Simulation summary

Compound	Symmetry	Functional	Specific surface energy [J/m^2]
ZrRuIr2(212) slab	P4/mmm, no. 123	r²SCAN	2.6
In6AsP5(031) slab	C222, no. 21	r²SCAN+rVV10	0.8